{"compound": "ordered NiRhAs0.5P0.5", "space_group": "P4mm, #99", "method": "HSE06", "computed E_g [eV]": 0.00}
{"compound": "PdCuSr2O5", "space_group": "Cmc21, #36", "method": "r2SCAN+U", "mean atomic volume [Å³/atom]": 13.1}
{"compound": "SrPtAl", "space_group": "P213", "method": "r2SCAN", "unscreened Drude plasma frequency ħω_p [eV]": 3.77, "lowest plasmon frequency [eV]": 11.12, "solar absorptance of an opaque sample [%]": 46, "visible light transmittance of a 10 nm film [%]": 34, "mean interband ε″ (800–2500 nm)": 23}
{"compound": "ordered PtGe0.75Si0.25", "space_group": "Pm, #6", "method": "r2SCAN", "mean atomic volume [Å³/atom]": 16.1}
{"compound": "CaHo2S4", "space_group": "Pnma", "method": "r2SCAN", "shear modulus G [GPa]": 34.7, "elastic modulus (E) [GPa]": 89.1, "lateral contraction ratio ν": 0.28, "ρ_calc [g/cm^3]": 5.05, "inverse volume compressibility [GPa]": 68.7, "universal elastic anisotropy index": 0.57, "observed": "density = 5.1 g/cm³ (orthorhombic)"}
{"compound": "PtZnCa2O6", "space_group": "P21/c, #14", "method": "r2SCAN", "ω_p [eV]": 1.27, "rms electron group velocity at E_F [×10⁵ m/s]": 1.32, "electrical resistivity times electron MFP [×10⁻¹⁶ Ω m²]": 43.5, "smallest intraband plasma frequency [eV]": 1.13, "maximum plasma frequency [eV]": 1.35, "product of resistivity and electron mean free path along the most favourable axis [×10⁻¹⁶ Ω m²]": 40.1}
{"compound": "AlGaZn2Ca", "space_group": "Imm2, #44", "method": "r2SCAN", "remark": "metallic, and in good metals electrons carry most of the heat", "electron thermal conductivity k_e at 300 K (WF law) [W m⁻¹ K⁻¹]": 59, "K/G": 1.78, "longitudinal sound velocity [km/s]": 4.99, "shear wave velocity [km/s]": 2.83, "mean sound speed [km/s]": 3.15, "Debye temperature [K]": 352, "amorphous limit of the lattice thermal conductivity [W m⁻¹ K⁻¹]": 0.84}
{"compound": "Ba6PtP", "space_group": "C2/m", "method": "r2SCAN+rVV10", "remark": "metallic, and in good metals electrons carry most of the heat", "K/G": 1.64, "longitudinal sound velocity [km/s]": 2.30, "shear wave velocity [km/s]": 1.34, "mean sound speed [km/s]": 1.48, "Debye temperature [K]": 118, "amorphous limit of the lattice thermal conductivity [W m⁻¹ K⁻¹]": 0.20}